DFT results

At the rev-vdW-DF2 level, SiH3N(C(CH3)(NCH3))(CH3) on Ru(10-15) shows a change in zero-point vibrational energy (ZPVE) upon adsorption of -0.06 eV, a total net Bader charge summed over the adsorbate atoms of -0.43 e, an adsorption-induced work function change at a coverage of one adsorbate per 1.35 nm² of -0.70 eV and a highest adsorbate normal-mode frequency (harmonic approximation) of 3031 cm-1.

At the rev-vdW-DF2 level, CH3CH2CH3* on TiSi2(131) (C54 phase, Si/Ti termination, cell with a < b < c) shows a change in zero-point vibrational energy (ZPVE) upon adsorption of 0.01 eV, a total net Bader charge summed over the adsorbate atoms of -0.03 e, an adsorption-induced work function change at a coverage of one adsorbate per 1.11 nm² of -0.46 eV and a highest adsorbate normal-mode frequency (harmonic approximation) of 3020 cm-1.

According to rev-vdW-DF2, CoCp(CO)2 adsorbed on Co/Si-terminated CoSi2(110) has a change in zero-point vibrational energy (ZPVE) upon adsorption of -0.05 eV, a total net Bader charge summed over the adsorbate atoms of -0.89 e, an adsorption-induced work function change at a coverage of one adsorbate per 1.62 nm² of -0.18 eV and a highest adsorbate normal-mode frequency (harmonic approximation) of 3128 cm-1.

According to rev-vdW-DF2, Al(acac)(CH3)2 adsorbed on Al/Co-terminated CoAl(110) (acac: acetylacetonate) has a change in zero-point vibrational energy (ZPVE) upon adsorption of -0.05 eV, a total net Bader charge summed over the adsorbate atoms of -1.31 e, an adsorption-induced work function change at a coverage of one adsorbate per 1.6 nm² of -0.55 eV and a highest adsorbate normal-mode frequency (harmonic approximation) of 3023 cm-1.

At the rev-vdW-DF2 level, SiI3N(C(CH3)(NCH3))(CH3) adsorbed on Ru/Si-terminated CsCl-type RuSi(110) (remark: a lower, chelated state may have been missed) shows a change in zero-point vibrational energy (ZPVE) upon adsorption of 0.03 eV, a total net Bader charge summed over the adsorbate atoms of 0.15 e, an adsorption-induced work function change at a coverage of one adsorbate per 1.7 nm² of -1.15 eV and a highest adsorbate normal-mode frequency (harmonic approximation) of 3065 cm-1.

At the rev-vdW-DF2 level, adsorbed Al(N(CH3)2)2Cl on the Al–Rh-terminated (110) surface of RhAl shows a change in zero-point vibrational energy (ZPVE) upon adsorption of 0.05 eV, a total net Bader charge summed over the adsorbate atoms of -0.31 e, an adsorption-induced work function change at a coverage of one adsorbate per 1.01 nm² of -0.43 eV and a highest adsorbate normal-mode frequency (harmonic approximation) of 2996 cm-1.

At the rev-vdW-DF2 level, F adatom on Si-terminated IrSi(011) (b < a < c setting) shows a change in zero-point vibrational energy (ZPVE) upon adsorption of 0.06 eV, a total net Bader charge summed over the adsorbate atoms of -0.86 e, an adsorption-induced work function change at a coverage of one adsorbate per 1.57 nm² of 0.23 eV and a highest adsorbate normal-mode frequency (harmonic approximation) of 627 cm-1.

At the rev-vdW-DF2 level, a CH3CH2CH2CH3 surface species on NiSi(010) with Ni and Si in the outermost layer (axis lengths b < a < c) shows a change in zero-point vibrational energy (ZPVE) upon adsorption of -0.01 eV, a total net Bader charge summed over the adsorbate atoms of -0.04 e, an adsorption-induced work function change at a coverage of one adsorbate per 1.16 nm² of -0.28 eV and a highest adsorbate normal-mode frequency (harmonic approximation) of 3006 cm-1.

At the rev-vdW-DF2 level, cyclo[CH2CH2CH2CH2CH2CH2CHCH]* on Cu(111) shows a change in zero-point vibrational energy (ZPVE) upon adsorption of 0.01 eV, a total net Bader charge summed over the adsorbate atoms of 0.02 e, an adsorption-induced work function change at a coverage of one adsorbate per 0.9 nm² of -1.10 eV and a highest adsorbate normal-mode frequency (harmonic approximation) of 3004 cm-1.

According to rev-vdW-DF2, Mo(CH2CHCH2)Cp(CO)2 adsorbed on Mo(110) has a change in zero-point vibrational energy (ZPVE) upon adsorption of -0.19 eV, a total net Bader charge summed over the adsorbate atoms of -2.70 e, an adsorption-induced work function change at a coverage of one adsorbate per 1.75 nm² of -0.80 eV and a highest adsorbate normal-mode frequency (harmonic approximation) of 3161 cm-1.

According to rev-vdW-DF2, HiPr-amd adsorbed on Al/Ni-terminated NiAl(110) (HiPr-amd: N,N'-diisopropylacetamidine) has a change in zero-point vibrational energy (ZPVE) upon adsorption of 0.04 eV, a total net Bader charge summed over the adsorbate atoms of -0.17 e, an adsorption-induced work function change at a coverage of one adsorbate per 1.64 nm² of -1.19 eV and a highest adsorbate normal-mode frequency (harmonic approximation) of 3151 cm-1.

According to rev-vdW-DF2, Rh(111) with adsorbed Al(CH3)2Cl (remark: some starts fell apart, so it may be short-lived) has a change in zero-point vibrational energy (ZPVE) upon adsorption of 0.01 eV, a total net Bader charge summed over the adsorbate atoms of 0.69 e, an adsorption-induced work function change at a coverage of one adsorbate per 1.01 nm² of -0.21 eV and a highest adsorbate normal-mode frequency (harmonic approximation) of 3012 cm-1.

According to rev-vdW-DF2, RhF6 on Si-terminated MnP-type RhSi(011), axes b < a < c has a change in zero-point vibrational energy (ZPVE) upon adsorption of -0.02 eV, a total net Bader charge summed over the adsorbate atoms of -2.07 e, an adsorption-induced work function change at a coverage of one adsorbate per 1.58 nm² of 1.77 eV and a highest adsorbate normal-mode frequency (harmonic approximation) of 622 cm-1.

According to rev-vdW-DF2, N2 adsorbed on W(110) has a change in zero-point vibrational energy (ZPVE) upon adsorption of 0.02 eV, a total net Bader charge summed over the adsorbate atoms of -1.55 e, an adsorption-induced work function change at a coverage of one adsorbate per 1.14 nm² of 0.03 eV and a highest adsorbate normal-mode frequency (harmonic approximation) of 1058 cm-1.

According to rev-vdW-DF2, CO adsorbed on the Al-terminated θ-CuAl2(001) surface has a change in zero-point vibrational energy (ZPVE) upon adsorption of 0.04 eV, a total net Bader charge summed over the adsorbate atoms of -2.55 e, an adsorption-induced work function change at a coverage of one adsorbate per 1.46 nm² of 0.09 eV and a highest adsorbate normal-mode frequency (harmonic approximation) of 800 cm-1.

According to rev-vdW-DF2, Ir(CH2CHCH2)3 adsorbed on Ir(111) has a change in zero-point vibrational energy (ZPVE) upon adsorption of -0.06 eV, a total net Bader charge summed over the adsorbate atoms of 0.18 e, an adsorption-induced work function change at a coverage of one adsorbate per 1.61 nm² of -1.54 eV and a highest adsorbate normal-mode frequency (harmonic approximation) of 3108 cm-1.

According to rev-vdW-DF2, SiFI3 on a tetragonal MoSi2(110) surface terminated by both Mo and Si atoms has a change in zero-point vibrational energy (ZPVE) upon adsorption of 0 eV, a total net Bader charge summed over the adsorbate atoms of -0.60 e, an adsorption-induced work function change at a coverage of one adsorbate per 1.25 nm² of 0.46 eV and a highest adsorbate normal-mode frequency (harmonic approximation) of 769 cm-1.

At the rev-vdW-DF2 level, HI adspecies on the Al termination of Al3Ti(110) (remark: some starts fell apart, so it may be short-lived) shows a change in zero-point vibrational energy (ZPVE) upon adsorption of 0.02 eV, a total net Bader charge summed over the adsorbate atoms of -0.07 e, an adsorption-induced work function change at a coverage of one adsorbate per 1.4 nm² of -0.13 eV and a highest adsorbate normal-mode frequency (harmonic approximation) of 2049 cm-1.

According to rev-vdW-DF2, Al(N(CH3)2)2F adsorbed on Al-terminated Al3Ta(110) has a change in zero-point vibrational energy (ZPVE) upon adsorption of 0.04 eV, an adsorption-induced work function change at a coverage of one adsorbate per 1.4 nm² of -0.73 eV and a highest adsorbate normal-mode frequency (harmonic approximation) of 3030 cm-1.

At the rev-vdW-DF2 level, TaI4 adspecies on the Si termination of TaSi2(10-12) shows a change in zero-point vibrational energy (ZPVE) upon adsorption of 0.01 eV, a total net Bader charge summed over the adsorbate atoms of -0.55 e, an adsorption-induced work function change at a coverage of one adsorbate per 1.53 nm² of -0.06 eV and a highest adsorbate normal-mode frequency (harmonic approximation) of 149 cm-1.

At the rev-vdW-DF2 level, adsorbed Al(N(CH3)2)2Cl on the Al–Sc-terminated (111) surface of Al3Sc shows a change in zero-point vibrational energy (ZPVE) upon adsorption of 0.04 eV, a total net Bader charge summed over the adsorbate atoms of -0.71 e, an adsorption-induced work function change at a coverage of one adsorbate per 1.16 nm² of -0.26 eV and a highest adsorbate normal-mode frequency (harmonic approximation) of 3031 cm-1.

At the rev-vdW-DF2 level, cyclo[CH2CH2CH2CH2CHCH] adsorbed on Al-terminated γ-TiAl(110) shows a change in zero-point vibrational energy (ZPVE) upon adsorption of 0.01 eV, a total net Bader charge summed over the adsorbate atoms of -0.08 e, an adsorption-induced work function change at a coverage of one adsorbate per 1.37 nm² of -0.45 eV and a highest adsorbate normal-mode frequency (harmonic approximation) of 3045 cm-1.

At the rev-vdW-DF2 level, CoCp(CO)2 adsorbed on Co/Si-terminated CoSi(100) shows a change in zero-point vibrational energy (ZPVE) upon adsorption of 0.01 eV, a total net Bader charge summed over the adsorbate atoms of -0.18 e, an adsorption-induced work function change at a coverage of one adsorbate per 1.56 nm² of -0.51 eV and a highest adsorbate normal-mode frequency (harmonic approximation) of 3156 cm-1.

At the rev-vdW-DF2 level, Ni(CH2CHCH2)Cp adsorbed on Si-terminated NiSi2(111) shows a change in zero-point vibrational energy (ZPVE) upon adsorption of 0.02 eV, a total net Bader charge summed over the adsorbate atoms of -0.64 e, an adsorption-induced work function change at a coverage of one adsorbate per 1.15 nm² of -0.74 eV and a highest adsorbate normal-mode frequency (harmonic approximation) of 3151 cm-1.

According to rev-vdW-DF2, Si2H6/t-WSi2(112) (Si-terminated) has a change in zero-point vibrational energy (ZPVE) upon adsorption of 0.02 eV, a total net Bader charge summed over the adsorbate atoms of -0.05 e, an adsorption-induced work function change at a coverage of one adsorbate per 1.24 nm² of -0.02 eV and a highest adsorbate normal-mode frequency (harmonic approximation) of 2148 cm-1.

According to rev-vdW-DF2, Al(Me-amd)(CH3)2 adsorbed on Co(0001) (Me-amd: N,N'-dimethylacetamidinate) has a change in zero-point vibrational energy (ZPVE) upon adsorption of 0.04 eV, a total net Bader charge summed over the adsorbate atoms of 0.06 e, an adsorption-induced work function change at a coverage of one adsorbate per 0.85 nm² of -1.34 eV and a highest adsorbate normal-mode frequency (harmonic approximation) of 3080 cm-1.

At the rev-vdW-DF2 level, HI adspecies on the Si termination of Mo3Si(110) (remark: some starts fell apart, so it may be short-lived) shows a change in zero-point vibrational energy (ZPVE) upon adsorption of 0.04 eV, a total net Bader charge summed over the adsorbate atoms of 0.03 e, an adsorption-induced work function change at a coverage of one adsorbate per 1.35 nm² of -0.31 eV and a highest adsorbate normal-mode frequency (harmonic approximation) of 1975 cm-1.

At the rev-vdW-DF2 level, AlHF2 adsorbed on Al/Ir-terminated IrAl(110) (remark: a bond is so stretched that an adsorbate may be little more than its pieces) shows a change in zero-point vibrational energy (ZPVE) upon adsorption of 0.04 eV, a total net Bader charge summed over the adsorbate atoms of 0.29 e, an adsorption-induced work function change at a coverage of one adsorbate per 1.02 nm² of 0.48 eV and a highest adsorbate normal-mode frequency (harmonic approximation) of 1954 cm-1.

According to rev-vdW-DF2, O2 adspecies on the Si termination of Mo5Si3(110) (remark: some starts fell apart, so it may be short-lived) has a change in zero-point vibrational energy (ZPVE) upon adsorption of 0.05 eV, a total net Bader charge summed over the adsorbate atoms of -1.61 e, an adsorption-induced work function change at a coverage of one adsorbate per 1.01 nm² of 0.54 eV and a highest adsorbate normal-mode frequency (harmonic approximation) of 627 cm-1.